We ran DFT (r2SCAN) on WTiSi3C5 (space group P3m1) and found that its cell volume per atom is 11.4 A^3/atom.
When CO2 (space group P42/mnm) is calculated with rev-vdW-DF2 (remark: doubtful), the hole eff. mass (directional harmonic avg.) is 3.375 m_e.
When IrSn (space group Pm-3m) is calculated with DFT-PBEsol, the ΔEf is 0.07 eV/atom.
We ran hybrid DFT (HSE06) on SrZrSe3 (space group Pnma) (-1% uniaxial strain along [001]) and found that its calculated lowest direct band-gap energy E_dir is 0.926 eV.
When Sc3Sb2Se (space group Immm) is calculated with DFT (r2SCAN), the ΔEf is -1.37 eV/atom.
When H2AlCl5 (space group P1, #1) is calculated with SevenNet-l3i5+D3(BJ) (machine-learned potential), the ΔEf is -1.08 eV/atom.
When Sb4Te3 (space group R-3m, #166) (-4.5% [11-20] uniaxial strain) is calculated with hybrid DFT (HSE06), the calculated Eg is 0.00 eV.
When AgCdAsS4 (space group I-4) is calculated with PET-OMat-S+D3(BJ) (machine-learned potential), the cell volume per atom is 24.4 A^3/atom.